{"compound": "arsenic sulfoiodide (AsSI)", "space_group": "P21/c, no. 14", "method": "r2SCAN+D4", "binding energy of chains [meV/Å]": 187}
{"compound": "Tl2PdBr3F", "space_group": "Amm2, no. 38", "method": "r2SCAN+rVV10", "binding energy of chains [meV/Å]": 473}